Computed values

Calculations on Mo0.25W0.75S2 on MoSeTe with HSE06 with r²SCAN's spin-orbit shift yield a calculated energy gap of MoSeTe of 1.592 eV and a calculated energy gap of Mo0.25W0.75S2 of 2.048 eV. Calculations on a vertical MoTe2/PtSeS heterostructure of monolayers with HSE06 with r²SCAN's spin-orbit shift yield a calculated energy gap of PtSeS of 2.111 eV and a calculated energy gap of MoTe2 of 1.367 eV. With HSE06 with r²SCAN's spin-orbit shift, we obtain for a vertical PtTeSe/GaGeTe heterostructure of monolayers a calculated energy gap of GaGeTe of 1.585 eV and a calculated energy gap of PtTeSe of 1.131 eV. With HSE06 with r²SCAN's spin-orbit shift, we obtain for a vertical WTeSe/ZrS2 heterostructure of monolayers a calculated energy gap of ZrS2 of 1.981 eV and a calculated energy gap of WTeSe of 1.493 eV. Calculations on a vertical Cu2WS4/phosphorene heterostructure of monolayers with HSE06 with r²SCAN's spin-orbit shift yield a calculated energy gap of phosphorene of 1.554 eV and a calculated energy gap of Cu2WS4 of 2.485 eV. With HSE06 with r²SCAN's spin-orbit shift, we obtain for a vertical PtSSe/ZrSeS heterostructure of monolayers a calculated energy gap of ZrSeS of 1.376 eV and a calculated energy gap of PtSSe of 2.111 eV. With HSE06 with r²SCAN's spin-orbit shift, we obtain for ZrS2 on MoTe2 (remark: unreliable, as it has next to no gap) a calculated energy gap of MoTe2 of 1.367 eV and a calculated energy gap of ZrS2 of 1.981 eV. Calculations on a vertical ZrNCl/MoxW1−xTe2 (x = 0.25) heterostructure of monolayers with HSE06 with r²SCAN's spin-orbit shift (remark: unreliable, as it has next to no gap) yield a calculated energy gap of Mo0.25W0.75Te2 of 1.223 eV and a calculated energy gap of ZrNCl of 2.881 eV. With HSE06 with r²SCAN's spin-orbit shift, we obtain for a vertical GeS/SnSb2Te4 heterostructure of monolayers a calculated energy gap of SnSb2Te4 of 0.585 eV and a calculated energy gap of GeS of 2.380 eV. With HSE06 with r²SCAN's spin-orbit shift, we obtain for SnS2 on HfNI a calculated energy gap of HfNI of 1.367 eV and a calculated energy gap of SnS2 of 2.457 eV. Calculations on a vertical MoxW1−xSe2 (x = 0.5)/MoSe2 heterostructure of monolayers with HSE06 with r²SCAN's spin-orbit shift yield a calculated energy gap of MoSe2 of 1.795 eV and a calculated energy gap of Mo0.5W0.5Se2 of 1.759 eV. With HSE06 with r²SCAN's spin-orbit shift, we obtain for a vertical In2Se3-oct/PtSe2 heterostructure of monolayers a calculated energy gap of PtSe2 of 1.741 eV and a calculated energy gap of In2Se3-oct of 1.504 eV. Calculations on a vertical WTe2/WSTe heterostructure of monolayers with HSE06 with r²SCAN's spin-orbit shift yield a calculated energy gap of WSTe of 1.649 eV and a calculated energy gap of WTe2 of 1.139 eV. Calculations on a vertical MoxW1−xS2 (x = 0.25)/WS2 heterostructure of monolayers with HSE06 with r²SCAN's spin-orbit shift yield a calculated energy gap of WS2 of 2.044 eV and a calculated energy gap of Mo0.25W0.75S2 of 2.048 eV. Calculations on a vertical GaSe/GeSe heterostructure of monolayers with HSE06 with r²SCAN's spin-orbit shift yield a calculated energy gap of GeSe of 1.819 eV and a calculated energy gap of GaSe of 2.983 eV. Calculations on WSeS on ZrSe3 with HSE06 with r²SCAN's spin-orbit shift yield a calculated energy gap of ZrSe3 of 1.222 eV and a calculated energy gap of WSeS of 1.904 eV.